The step along [011] on the Al-ended (100) surface of ruthenium monoaluminide (Pm-3m) (unreconstructed, one layer high, from the vicinal (5 -1 1) surface with terraces 10.5 Å wide, second lowest-energy edge termination in PBEsol at midway chemical potentials, whose least coordinated atom is Al with 4 neighbours, with 1 more Al atom per period than the crystal and its terraces would have) was studied in PBEsol (remark: such dipoles came out smaller than the few measured ones), where its step dipole moment per period (positive if it lowers the work function) equals -0.629 D. Zn-Hf co-doped wurtzite AlN with 8.33% Zn and 8.33% Hf on the cation sites (zero stress, single Al40Zn4Hf4N48 SQS, lowest-energy unconstrained switching path found, 48 f.u. reversed) was studied in HSE06 on r2SCAN+rVV10 geometries, where its theoretical band gap (at the transition state) equals 3.7 eV. Within HSE06 on r2SCAN geometries, an O atom (bonded to 2 In and 2 Zn; 2.95 Å from the defect) at interstitial H (charge -1; as H on metal; nearest metals Zn at 1.7 Å, Zn at 1.7 Å, Ga at 2.6 Å, Zn at 2.7 Å and Ga at 3.0 Å) in a-In–Ga–Zn–O with cation ratio In:Ga:Zn = 1:3:6 (remark: such values missed their lab check; a learned potential made the glass; usually not the lowest form at this charge) is found to have a quadrupole coupling C_Q of ¹⁷O of 2.73 MHz. Within scalar-relativistic PBE0, a free pair of neutral scandium and thallium atoms (lowest-lying state found, central collision (b = 0), energy in the centre-of-mass frame) (remark: not checked against measurements) is found to have a distance of closest approach (at 300 eV) of 0.885 Å, a distance of closest approach (at 1000 eV) of 0.646 Å and a distance of closest approach (at 3000 eV) of 0.4568 Å. A Zn atom (neighbours O at 2.00, 2.02, 2.16, 2.25 and 2.25 Å; H at 1.77 Å; nearest metal Zn at 2.88 Å; 1.77 Å from the defect) at an O vacancy holding two H (charge +1; as two H on metals; the missing O was bonded to 2 In and 2 Zn; nearest metals Zn at 1.9 Å, In at 2.1 Å, In at 2.3 Å, Zn at 3.0 Å and Zn at 3.4 Å) in amorphous InZnO_x (In/Zn = 1/2) was studied in HSE06 on r2SCAN geometries (remark: a learned potential made the glass; the isotropic part lacks core polarization; this form is never the stable one in HSE06), where its isotropic ⁶⁷Zn hyperfine coupling equals -21.2 MHz, its principal ⁶⁷Zn hyperfine value (smallest in size) equals -6.1 MHz, its principal ⁶⁷Zn hyperfine value (middle in size) equals -24.8 MHz and its principal ⁶⁷Zn hyperfine value (largest in size) equals -32.8 MHz. the gas-phase protolysis SiH2Cl2 + H2O2 → SiH2ClOOH + HCl was studied in CCSD(T)//ωB97X-D3(BJ) (remark: the same calculation in ωB97M-V missed its lab check on activation energies; part of the path wasn't followed, so the barrier may be higher), where its activation enthalpy at 298 K (from separated reactants, singlet path) equals 71.2 kJ/mol. Fe(Si) in disilicon dinitride oxide (Cmc21) (charge -1, spin 5/2, about C1 symmetry, nucleus: Si with 1 O at 1.58 Å and 3 N at 1.73 to 1.74 Å, 3.18 Å from the atom with the most spin) was studied in PBEsol on HSE06 geometries, where its net spin on the atom (in its Voronoi cell) equals 0.020 electrons. Within HISS, nitrogen vacancy (V_N) in the vicinity of the Si3N4/Si(111) interface (3.6 Å from interface 2 in a-Si3N4, coordinated by 3 Si) (remark: one site in one model; the glass itself may hold the carrier; includes a wider rearrangement of the stack; its rebonding leaves an atom further out short of a bond; not converged with the cell's size; the same calculation in HSE06 missed its lab check) is found to have a transition level above valence band of Si (+3/+1) of 0.04 eV. Al(CH3)2Cl2 on Al/Co-terminated CoAl(110) was studied in rev-vdW-DF2 (remark: this method missed its lab check; a bond is so stretched that an adsorbate may be little more than its pieces; a pose with a barely broken bond is lower; some starts fell apart, so it may be short-lived), where its formation energy (against Al(s), CH4(g), HCl(g) and H2(g)) equals -3.08 eV. The reaction O-H* + HfCl4 → O-HfCl3* + HCl at a full inhibitor layer of butylamine (bound by BuNH2 + OH* → C4H10N* + H2O; 4.2 per nm²), less one molecule per cell, on a-HfO2 slab with 6.7 surface OH per nm² (1.19 nm² supercell) was studied in r2SCAN+rVV10 (remark: an unconfirmed saddle; one patch of a glass that a learned potential made), where its reacting H-Cl distance at the transition state equals 1.30 Å, its reacting Hf-O distance at the transition state equals 1.98 Å, its reacting O-H distance at the transition state equals 2.09 Å and its reacting Hf-Cl distance at the transition state equals 2.86 Å. Within PBEsol ΔSCF on r2SCAN+rVV10 geometries, a Mo atom (bonded to O and 4 Cl, and to O of the surface) of intact adsorbed MoOCl4 on amorphous SiO2 with 4.1 OH per nm² (coverage 0.69 per nm²) (remark: its lab check passed, but had no case like this; one small patch, and a learned potential made the glass; the surface is metastable, as it has a lower form; its calibration, in a metal, may not carry over; less sure, as electrons probably drifted into a level that the hole pulls down; functionals disagree widely; less sure for a transition metal in a compound) is found to have a core-level Mo 3d5/2 binding energy (from the vacuum level of the adsorbate-free surface, calibrated to one measured line) of 238.58 eV. Within r2SCAN on r2SCAN+rVV10 geometries, an F atom (bonded to C, and to Mg of the surface; one of 2 alike) of intact adsorbed CF2 on bare MgO(100) (coverage 0.71 per nm²) (remark: at best metastable, as a reacted form is lower) is found to have a Bader charge of F (ground state) of -0.70 e, a Bader charge of F (with the core hole, counting its charge) of 0.02 e and an adsorbate's gain of Bader electrons with the core hole (which overstates the charge transfer) of 0.24. Within RPBE//r2SCAN+rVV10, the etch step *Al + *OH + HF(g) → *Al-F + H2O(g) (HF turning OH into H2O) on (0001)-oriented AlN whose top Al sites are 75% OH-covered and otherwise H2O-covered (1.00 nm² surface cell) (remark: not checked against measurements; other bonds change too; the polar slab has an unscreened field; the surface is metastable, as it has a lower form) is found to have an activation barrier (from the adsorbed state) of 0.74 eV. Within scalar-relativistic CCSD(T), a free pair of neutral selenium and mercury atoms (lowest-lying state found, central collision (b = 0), energy in the centre-of-mass frame) (remark: not checked against measurements) is found to have a distance of closest approach (at 1000 eV) of 0.698 Å and a distance of closest approach (at 3000 eV) of 0.511 Å. Within r2SCAN + T-matrix and Boltzmann transport, P(Ga) in α-gallium sesquioxide (R-3c) (with 1 × 10²⁰ cm⁻³ of charge-neutral defects) (remark: this method missed its lab check) is found to have a mean phonon-defect scattering rate (1.5 THz) of 1.4 ns⁻¹, a mean phonon-defect scattering rate (2 THz) of 4.8 ns⁻¹, a mean phonon-defect scattering rate (3 THz) of 50 ns⁻¹, a mean phonon-defect scattering rate (4 THz) of 100 ns⁻¹, a mean phonon-defect scattering rate (6 THz) of 100 ns⁻¹ and a mean phonon-defect scattering rate (8 THz) of 130 ns⁻¹. Within PBEsol on rescaled r2SCAN geometries, a free-standing 0.62 nm diameter [100] nanowire of Mo (Im-3m) (6 atoms per repeat) is found to have a density of states at the Fermi level of 0.984 states/(eV atom). a free pair of neutral zinc and rhenium atoms (pair energy minus the sum of the isolated-atom energies, lowest state found) was studied in scalar-relativistic ωB97M-V (remark: not checked against measurements), where its interaction energy (0.8 Å apart) equals 442.3 eV and its interaction energy (0.9 Å apart) equals 265.2 eV. A Zn atom (bonded to 4 O; 3.97 Å from the defect) at an O vacancy (charge 0; the missing O was bonded to 1 In, 1 Ga and 1 Zn; nearest metals In at 1.4 Å, Ga at 1.6 Å, Zn at 2.3 Å, Zn at 2.8 Å and Zn at 3.0 Å) in glassy InGaZnO4 was studied in HSE06 on r2SCAN geometries (remark: such values missed their lab check; a learned potential made the glass), where its quadrupole coupling C_Q of ⁶⁷Zn equals -28.0 MHz. hydrogen interstitial defect in a-In-Ga-O, In/Ga = 3/1 (total charge -1, r(H–In)₁ = 1.82 Å, r(H–In)₂ = 1.94 Å, r(H···O) = 2.36 Å to the nearest O) was studied in r²SCAN (remark: a learned potential made the glass; this method's wavenumbers just missed their lab check), where its highest harmonic wavenumber of H equals 1653 cm-1 and its Bader charge of H equals -0.43 e. Within r²SCAN, Fd-3m Ge_(1−x)B_x with x = 0.781% (3.4×10²⁰ substitutional B atoms per cm³) (periodic array of neutral dopants, at the undoped r2SCAN lattice, conduction band edge taken at L) (remark: the same calculation in HSE06 missed its lab check) is found to have a change from spin-orbit coupling in the optical effective mass (undoped host with as many holes in rigid bands) of 18 %. the reaction TaCl(g) + e⁻ → Ta⁺(g) + Cl⁻(g) + e⁻ was studied in ωB97M-V//ωB97X-D3(BJ) (remark: not checked against measurements; includes a large, rough spin-orbit shift; a ground state's spin is unsure; an atom's spin-orbit lowering may be too small), where its thermochemical threshold energy at 0 K equals 8.41 eV. The reaction Si-H* + SnCl4 → Si-Cl* + SnHCl3 on H-capped silicon (100)-(2×1) surface, one H on each atom of the dimers (cell footprint 1.18 nm², gas pressure set to 10 Pa) was studied in transition-state theory on optB88-vdW//r2SCAN+rVV10 (remark: r2SCAN+rVV10 missed its lab check on sticking probabilities), where its Arrhenius activation energy of the reaction from the adsorbed state (250 °C) equals 0.89 eV, its log10 of the rate constant of the reaction from the adsorbed state in s⁻¹ (250 °C) equals 3.8, its log10 of the reverse rate constant in s⁻¹ (250 °C) equals 2.5 and its log10 of the reaction probability per collision (250 °C) equals -8.4. Within r2SCAN-D4//ωB97X-D3(BJ), the gas-phase dissociation Cu(OH)(Me-amd) → Cu(Me-amd) + OH (Me-amd: N,N'-dimethylacetamidinato) (remark: not checked against measurements) is found to have a bond dissociation energy at 0 K of 3.59 eV. Interstitial W in cubic Y2O3 (Ia-3) was studied in r²SCAN, where its Bader charge of the W atom (defect charge 0) equals 0.56 e. Within r2SCAN-D4//ωB97X-D3(BJ), the reaction CO(OH)2(g) → HOCO2(g) + H(g) (parent molecule: carbonic acid) (remark: not checked against measurements) is found to have a bond dissociation energy at 0 K of 4.27 eV. Within r2SCAN+rVV10, dicobalt hexacarbonyl tert-butylacetylene adsorbed on Ru(0001), with a full layer of H in fcc hollows (coverage 0.63 per nm², intact) is found to have a deformation energy of the surface of 0.01 eV, a deformation energy of the adsorbate of 0.01 eV, an interaction energy of the deformed adsorbate and surface of -0.91 eV and a nonlocal dispersion term of the adsorption energy of -0.79 eV. A nearest-neighbor Va(Si)–P(Ge) pair in zinc-blende Si0.5Ge0.5 (ordered alloy, lowest-energy configuration for each charge state) was studied in r²SCAN (remark: the spin is unsure; not checked against measurements), where its transition level above valence band (0/-1) equals 0.29 eV, its pressure coefficient of the transition level's height above the valence band (0/-1) equals -3 meV/GPa and its pressure coefficient of the transition level's depth below the conduction band (0/-1) equals -15 meV/GPa. the gas-phase reaction Ge(OEt)2 → Ge(OEt) + OEt was studied in PBE0-D3(BJ), where its Ge-O distance to the leaving ligand in the reactant equals 1.794 Å, its total Wiberg-Mayer bond order to the leaving ligand equals 0.90, its relaxed force constant of the bond that breaks equals 332 N/m, its Bader charge on the leaving ligand in the reactant equals -0.64 e and its electronic dissociation energy to unrelaxed fragments equals 390 kJ/mol. Within r2SCAN+rVV10, O-deficient, Be-doped monoclinic ZrO2 (P21/c), 3.12% of cation sites holding Be and 1.56% of O sites empty for charge neutrality (ε_xx = ε_yy = 0% referred to the polar phase's (111) plane, this phase's own lowest-energy orientation, one SQS realization, Zr31BeO63) (remark: the monoclinic phase is strongly distorted) is found to have a mean Born effective charge of Be of 2.00 e, a mean Born effective charge of Zr of 5.33 e and a mean Born effective charge of O of -2.65 e. the Langmuir–Hinshelwood step cyclo[C(O)CHCHCHCHCHCHCH](a) + O(a) → cyclo[C(O)CCHCHCHCHCHCH](a) + OH(a) over Cu(111) was studied in rev-vdW-DF2, where its C-H distance in the transition state (breaking bond) equals 1.44 Å, its H-O distance in the transition state (forming bond) equals 1.26 Å, its magnitude of the transition state's imaginary frequency (rigid slab) equals 1511 cm-1, its net Bader charge on the adsorbate in the transition state equals -1.61 e and its zero-point correction to the forward barrier equals -0.16 eV. Within optB88-vdW//r2SCAN+rVV10, the reaction Ru(tmm)(CO)3 → Ru(tmm)(CO)2* + CO (Ru(tmm)(CO)3 = tricarbonyl(trimethylenemethane)ruthenium) at a full inhibitor layer of bis(dimethylamino)dimethylsilane (bound by SiMe2(NMe2)2 + H* → SiC4H12N* + C2H7N; 1.8 per nm²), less one molecule per cell, on amorphous Al2O3 with 7.2 OH per nm² (1.11 nm² cell) (remark: not checked against measurements; one patch of a glass that a learned potential made; the slab has a lower form) is found to have a reaction energy (from the separated reactants to the adsorbed products) of -0.13 eV and a reaction energy (from the separated reactants to the separated products) of 0.30 eV. An O atom (bonded to 1 In, 2 Ga and 1 Zn; 3.96 Å from the defect) at interstitial H (charge -1; as a hydroxyl; nearest metals Zn at 2.3 Å, Zn at 2.4 Å, In at 2.7 Å, In at 2.7 Å and In at 3.1 Å) in a-In–Ga–Zn–O with cation ratio In:Ga:Zn = 5:1:6 was studied in r²SCAN (remark: such values missed their lab check; a learned potential made the glass; metals trap two of the electrons, and in HSE06 such forms are almost never as stable as charge +1; includes a lasting rearrangement of the glass), where its quadrupole coupling C_Q of ¹⁷O equals -2.60 MHz and its field-gradient asymmetry η equals 0.74.